Calculated properties

B2GP-PLYP-D3(BJ)//ωB97X-D3(BJ) gives ion-pair production in the gas phase (e + Cr(CO)4(PH3) → PH3⁺ + Cr(CO)4⁻ + e) (remark: not checked against measurements; spin-contaminated) a 0 K thermochemical limit for the reaction of 9.62 eV.

r2SCAN+rVV10 predicts that the reaction Si-O + H2 → Si-H + H-O of one molecule with one Si-O bond in Al2SiO5 (amorphous) (representative Si–O bond of 1.64 Å, attacked Si 4-coordinated by O, leaving O bonded to 1 Si and 2 Al at 128° and 132° to the bond, reactant complex with the molecule alongside) (remark: a learned potential made the glass) has a leaving-group distance d(Si–O_lg) at the attacked Si of 1.65 Å, an internuclear distance r between the target silicon and the molecule's hydrogen atom that attacks it of 5.04 Å, a H–H separation between the attacking and transferring atoms of the molecule of 0.75 Å and a distance of the transferred hydrogen atom from the leaving oxygen atom of 3.72 Å.

DFT-r2SCAN gives a regular Ge-Ge bond with added NH near the interface of nitrided GeO2 on Ge(001) (distance from interface 2 into the Ge: 1.1 Å) (remark: one site in one model; a lower structure may be missing; its rebonding leaves an atom further out short of a bond; not checked against measurements) an E_B vs. free NH radical, positive if bound, constant charge +2 of 3.96 eV.

DFT-r2SCAN predicts that an O atom (bonded to 1 Ga and 2 Zn; 2.94 Å from the defect) at an O vacancy holding one H (charge +1; as H on metal; the missing O was bonded to 2 Ga and 1 Zn; nearest metals Ga at 1.6 Å, Zn at 1.9 Å, Ga at 2.1 Å, Zn at 3.4 Å and Zn at 3.7 Å) in a-Ga-Zn-O (cation ratio Ga:Zn = 2:1) (remark: such values missed their lab check; a learned potential made the glass) has a C_Q (e²qQ/h) of ¹⁷O of -5.21 MHz and an EFG asymmetry parameter η of 0.89.

rev-vdW-DF2 gives an ordered monolayer of the silanetriol C10H7F17O3Si (O-H* + R-Si(OH)3 → O-Si(OH)2R* + H2O, R = 1H,1H,2H,2H-perfluorodecyl) on hexagonal 4H-SiC(0001) with one OH per top-layer Si (coverage 3.49 molecules nm⁻², 2 per surface cell) (remark: this kind of calculation missed its lab check; on the hexagonally stacked one of this polytype's two terraces; the silanes aren't cross-linked) a z_max(molecules) − z_max(uncoated surface), excluding H atoms of 14.8 Å.

DFT-r2SCAN predicts that a freestanding 0.78-nm-diameter nanowire oriented along the [001] direction of titanium disilicide (TiSi2) (Cmcm) (12-atom Ti4Si8 repeat unit) (remark: not checked against measurements; magnetic here, unlike the bulk, perhaps spuriously) has an energy ΔE above the bulk crystalline phase (T = 0 K) of 0.947 eV/atom and an effective surface energy γ_eff at 0 K (excess energy per nominal area) of 2.08 J/m2.

r2SCAN+rVV10 gives the reaction O-H* + Sn(OMe)4 → O-Sn(OMe)3* + MeOH (first ligand exchange) on hydroxylated β-Ga2O3(010) surface (5.8 terminal OH nm⁻², 5.8 bridging OH nm⁻²) (lateral cell area of 1.37 nm²) (remark: not checked against measurements) a reaction energy ΔE, separated reactants → separated products of -0.90 eV, a reaction energy for the lowest-energy site found, between separated reactants and separated products of -2.99 eV, a reaction energy ΔE, separated reactants → adsorbed products (before desorption) of -2.38 eV and an E_des (product) of 1.48 eV.

RPBE//rev-vdW-DF2 gives the reaction Al(CH3CH(CH2)CH3)3(g) + Ru(CO)5(g) → RuAl(s) + 3 CH3C(CH2)CH3(g) + 5 CO(g) + 3/2 H2(g) (remark: this method missed its lab check, putting depositions too far uphill) a ΔE_elec of reaction of 3.29 eV, a free energy change of the reaction at 200 °C, 1 bar of each gas of -2.50 eV, a free energy change of the reaction at 300 °C, 1 bar of each gas of -3.55 eV and a free energy change of the reaction at 400 °C, 1 bar of each gas of -4.61 eV.

HSE06 on r2SCAN geometries predicts that an O atom (bonded to 2 In and 2 Ga; 2.92 Å from the defect) at interstitial H (charge +1; as a hydroxyl; nearest metals Ga at 2.4 Å, Ga at 2.4 Å, Ga at 2.4 Å, In at 2.8 Å and In at 2.9 Å) in a-In-Ga-O (cation ratio In:Ga = 2:1) (remark: such values missed their lab check; a learned potential made the glass) has a C_Q (e²qQ/h) of ¹⁷O of 1.71 MHz.

DFT-r2SCAN predicts that an O atom (bonded to 1 In and 2 Ga at 1.88 to 2.08 Å) in amorphous In-Ga oxide (In:Ga = 1:2) (defect-free, quenched sample 8) (remark: such values missed their lab check; a learned potential made the glass) has a C_Q (e²qQ/h) of ¹⁷O of 4.74 MHz and an EFG asymmetry parameter η of 0.18.

DFT-r2SCAN predicts that titanium monoaluminide (TiAl) (P4/mmm) (L1₀, (110)[1-10] shear, other stresses relaxed) (remark: run without spin, though a magnetic state lies lower at the highest stress) has a length of the most stretched Ti–Al bond at 0% shear strain of 2.842 Å, a length of the most stretched Ti–Al bond at 1.4% shear strain of 2.852 Å, a length of the most stretched Ti–Al bond at 3.5% shear strain of 2.868 Å, a length of the most stretched Ti–Al bond at 7% shear strain of 2.898 Å, a length of the most stretched Ti–Al bond at 10.5% shear strain of 2.929 Å and a length of the most stretched Ti–Al bond at 14% shear strain of 2.963 Å.

r2SCAN+rVV10//rev-vdW-DF2 predicts that the formation of N(CH3)2* and SiH3* from SiH3N(CH3)2* on the Si-terminated (10-12) face of NbSi2 precoated with silicon at 13.7 at./nm² (lateral cell area: 1.53 nm²) (remark: the same calculation in rev-vdW-DF2 missed its lab check on clean surfaces' barriers; the surface itself rearranges; the layer has a lower arrangement that the search missed) has a forward activation barrier from the adsorbed reactant of 0.55 eV.

LAK on r2SCAN geometries gives a Ga atom (bonded to 4 O; 3.88 Å from the defect) at an O vacancy holding one H (charge -1; as H on metal; the missing O was bonded to 4 Zn; nearest metals Zn at 1.6 Å, Zn at 1.7 Å, Zn at 1.7 Å, Zn at 2.2 Å and Zn at 3.5 Å) in a-Ga-Zn-O (cation ratio Ga:Zn = 1:5) (remark: such values missed their lab check; a learned potential made the glass; metals trap two of the electrons, and in HSE06 such forms are almost never as stable as charge +1) a C_Q(⁷¹Ga) of 28.6 MHz.

DFT (LDA) predicts that perovskite BaTiO3 with 1 La and 1 Na both substituting for Ba per 8 formula units (most stable configuration found, fully relaxed, monoclinic Cm, pseudocubic a ≤ b ≤ c) (remark: not checked against measurements) has a lattice parameter a of 3.909 Å, a b of 3.924 Å, a c-axis lattice constant of 3.924 Å, a formula unit volume V_fu of 60.17 Å³, an average M–X–M angle between connected octahedra of 174.3 ° and a max(abs(α − 90°), abs(β − 90°), abs(γ − 90°)) of 0.1 °.

PBEsol + Kubo-Greenwood gives randomly placed Ru atoms on Mo sites in Mo (Im-3m) (12.0 per 100 lattice sites, atoms at rest, averaged over directions) a residual (zero-temperature) resistivity of 24.9 μΩ·cm and a ρ_res/c (c = defect concentration) of 2.1 μΩ cm per % of sites.

DFT-r2SCAN predicts that a Zn atom (bonded to 3 O; 3.96 Å from the defect) at an O vacancy (charge +2; the missing O was bonded to 2 Ga and 1 Zn; nearest metals Ga at 2.7 Å, Ga at 3.2 Å, Ga at 3.3 Å, Zn at 3.4 Å and Ga at 3.5 Å) in a-Ga-Zn-O (cation ratio Ga:Zn = 1:1) (remark: not checked against measurements; a learned potential made the glass; includes a lasting rearrangement of the glass; without the cell's charged background, about 0.2 eV higher per unit of positive charge; with the core hole its sign may differ) has a ΔE_B(Zn 1s, initial state) with respect to the pristine-film Zn average of 0.97 eV and a ΔE_B(Zn 1s, initial state) with respect to the same site in the defect-free cell of 0.28 eV.